Simulation summary

Crystal & Space group & Method & Atomic volume [Å³ per atom] \\
\hline
copper scandium sulfide (CuSc6S4) & Cmcm & r²SCAN & 18.6 \\
inverse spinel CuGa2O4 & P4_122 & r²SCAN+U & 10.2 \\